Computed values

## gadolinium indium oxide Gd₃InO₆ in #36
hybrid DFT (HSE06) results
calculated minimum direct band gap: 4.13 eV

## Sr₂MgZn₄Sn₃ intermetallic in #115
DFT (r2SCAN) results
Vzz at the Sr nucleus: -2.41 ×10²¹ V/m²
strontium electric field gradient (EFG) asymmetry parameter: 0.99
abs(CQ) for Sr: 17.8 MHz
highest nuclear quadrupole resonance frequency of strontium: 2.72 MHz
Vzz at the Mg nucleus: -1.44 ×10²¹ V/m²
magnesium electric field gradient (EFG) asymmetry parameter: 0.00

## lanthanum palladium oxide La₂PdO₅ in #87
DFT (r2SCAN) results
site-projected magnetic moment of Pd: 0.66 μ_B

## Y₄Ir₂In₅ intermetallic in #10
DFT (r2SCAN) results
C_abs/V of a small sphere in water (400–700 nm): 21 μm²/μm³
C_abs/V of a small sphere in water (700–1350 nm): 4.5 μm²/μm³

## Rh3Pd in P4/mmm
DFT (r2SCAN) results
ρλ along the worst axis: 5.50 ×10⁻¹⁶ Ω m²

## lutetium dodecaboride in #225
DFT (r2SCAN) results
formation enthalpy: -0.26 eV/atom

## VCrFe₁₄ intermetallic in #65
r2SCAN+SOC results
magnetization due to electron spin: 1.90 T

## YIn₇ intermetallic in #225
DFT (r2SCAN) results
bare plasma frequency ωpl: 6.47 eV
vF,rms: 9.38 ×10⁵ m/s
bulk resistivity × electron mean free path: 12.0 ×10⁻¹⁶ Ω m²

## yttrium vanadium platinum silicide Y₂VPt₃Si₄ in #115
DFT (r2SCAN) results
Y 4d PDOS per atom integrated over occupied states: 2.1
band center ε_4d − EF of occupied Y states: -2.82 eV
V 3d PDOS per atom integrated over occupied states: 3.9
band center ε_3d − EF of occupied V states: -1.57 eV
Pt 5d PDOS per atom integrated over occupied states: 8.9
band center ε_5d − EF of occupied Pt states: -4.60 eV

## sodium indium tin selenide Na₂In₂SnSe₆ in #12
r2SCAN+rVV10 results
electron mass 5° off the a-axis: 0.33 mₑ
electron effective mass along b: 0.48 mₑ
effective electron mass at 5° to the ab-plane normal: 0.66 mₑ

## potassium gadolinium fluoride K₃GdF₆ in #14
DFT (r2SCAN) results
stiffness matrix element C46: -1.2 GPa

## Ti₃Bi intermetallic in #11
DFT (r2SCAN) results
stiffness matrix element C11: 155 GPa
stiffness matrix element C12: 84.1 GPa
stiffness matrix element C13: 45.7 GPa
stiffness matrix element C22: 177 GPa
stiffness matrix element C23: 59.2 GPa
stiffness matrix element C33: 203 GPa